Computed values

Compound & Case & Theory & Remark & Number of contacts from film O to electrode Ag, normalized by interface area [per nm²] & Closest O(film)···Ag(electrode) contact [angstrom] & Average contact length d$_{avg}$ from oxygen in the film to silver in the electrode [angstrom] & Number of contacts from film K to electrode Ag, normalized by interface area [per nm²] & Closest K(film)···Ag(electrode) contact [angstrom] & Average contact length d$_{avg}$ from potassium in the film to silver in the electrode [angstrom] \\
\hline
a shorted capacitor of tetragonal (P4mm) KNbO3 (001) between Ag(001) electrodes & 17 cation planes thick, ending in KO, fcc Ag strained to fit the film, abrupt single-domain model, at the interface that the polarization points toward & r²SCAN+rVV10 & not checked against measurements & 6.3 & 2.32 & 2.32 & 31.7 & 2.95 & 3.57 \\